{"compound": "reactant complex of the gas-phase oxidative addition RhCp(CO) + HBr → RhHCpBr(CO)", "system": "calculated as a singlet", "method": "ωB97X-D3(BJ)", "Br-H distance (bond that the reaction breaks) [Å]": 1.43, "Br-H Mayer bond order (bond that the reaction breaks)": 0.94, "Rh-Br distance (bond that the reaction forms) [Å]": 2.49, "Rh-Br Mayer bond order (bond that the reaction forms)": 0.48, "Rh-H distance (bond that the reaction forms) [Å]": 3.16, "Rh-H Mayer bond order (bond that the reaction forms)": 0.00}
{"compound": "gas-phase oxidative addition of HBr to Co(CO)2(NO) to form CoHBr(CO)2(NO)", "method": "ωB97X-D3(BJ)", "remark": "spin-contaminated; the path may end in a higher isomer of the product", "Br-H distance (broken bond, in the product) [Å]": 3.84, "Br-H Mayer bond order (broken bond, in the product)": 0.03, "Co-Br distance (new bond in the product) [Å]": 2.38, "Co-Br Mayer bond order (new bond in the product)": 0.83, "Co-H distance (new bond in the product) [Å]": 1.46, "Co-H Mayer bond order (new bond in the product)": 0.80}
{"compound": "reactant complex of the gas-phase oxidative addition Rh(C2H4)Cp + HBr → RhH(C2H4)CpBr", "system": "calculated as a singlet", "method": "ωB97X-D3(BJ)", "Br-H distance (bond that the reaction breaks) [Å]": 1.43, "Br-H Mayer bond order (bond that the reaction breaks)": 0.94, "Rh-Br distance (bond that the reaction forms) [Å]": 2.50, "Rh-Br Mayer bond order (bond that the reaction forms)": 0.45, "Rh-H distance (bond that the reaction forms) [Å]": 3.18, "Rh-H Mayer bond order (bond that the reaction forms)": 0.00}